crystal	space group	case	theory	remark	result
Y4SnSbSe2	P2/m, No. 10	-	DFT-HSE06	-	volume 27 Å3/atom
Ga2SbS4	I4/m	-	MACE-MPA-0 (machine-learned potential)	-	volume 26 Å3/atom
In4Ga2Te3Se3	P3m1	Bi substituting for Te (site 3 of 3), 1 in 9	rVV10	-	substitutional energy 1.2 eV
(010)-oriented TiMo3 surface	Immm, No. 71	8.8 Å slab	DFT-PBEsol	-	DOS near EF (about ±0.2 eV) 1.007 states/eV per atom
(11-20)-oriented CoAg2Al2 surface	R3m, No. 160	8.4 Å slab	r2SCAN+rVV10	-	DOS near EF (about ±0.2 eV) 0.429 states/eV per atom; degree of spin polarisation around EF -11.01 %; largest local magnetic moment (spin contribution) 1.878 μB
ordered Ba0.5Sr0.5SnZnSb2	Cm, No. 8	-	DFT-HSE06	doubtful: it includes the strain energy of another functional's geometry	formation energy from the elements -0.5 eV/atom
(001)-oriented Zr6N2O surface	Pnnm, No. 58	4.9 Å slab	HISS	-	vacuum work function 3.2 eV
rock salt calcium selenide	-	-	DFT-r2SCAN	-	volume 26 Å3/atom
Ti6NO	P-31c, No. 163	-	SevenNet-l3i5 (machine-learned potential)	without LO-TO splitting	ω_max(Γ) 488 1/cm
Ti4Fe2As3	Amm2, No. 38	-	DFT-r2SCAN	-	bulk modulus 147 GPa
In4SnTe5	I4/mmm, No. 139	-	PET-OMAD-S (machine-learned potential)	-	VRH shear modulus G 16.95 GPa; Young's modulus (Voigt–Reuss–Hill average) 45.09 GPa; elastic stiffness constant C11 65.34 GPa; elastic stiffness constant C12 40.84 GPa; elastic stiffness constant C13 26.21 GPa; elastic stiffness constant C33 80.21 GPa
Cd5ZnS5Te	Cm, No. 8	neutral H interstitial defect, supercell of 36 atoms	DFT-HSE06	-	theoretical largest energy gap near the Fermi level 1.096 eV; theoretical E_LUMO − E_HOMO 0.000 eV